Simulation summary

rev-vdW-DF2 gives RuO4 adsorbed on NH-precovered Ru(0001) with 7.9 NH per nm² (1.02 nm² surface supercell) (remark: the layer rearranges into a higher form than its reference, and a lower one may exist; an adsorbed state may be short-lived) a d_min(Ru_ads-Ru_surf) of 2.46 Å, a nearest-neighbour O_ads–Ru_surf distance of 1.99 Å and a largest Ru-O bond length inside the adsorbate of 2.04 Å.